formula  case  theory  remark  ε(+1/-1) − E_VBM of bixbyite In2O3 [eV]  transition level below conduction band of bixbyite In2O3 (+1/-1) [eV]  defect level (+1/-1) above EV of a-Al2O3 [eV]  trap level (+1/-1) below EC of a-Al2O3 [eV]
interstitial hydrogen close to the interface of amorphous Al2O3 with the (001) face of In2O3 in the bixbyite structure  2.6 Å into the bixbyite In2O3 from interface 2, bonded to 1 O at charge +1, bonded to 1 Al + 1 In at charge -1  HSE06  one site in one model; one charge is only metastable; not converged with the cell's size; its depth differs with its charge; this method missed its lab check  3.42  -0.82  2.98  2.46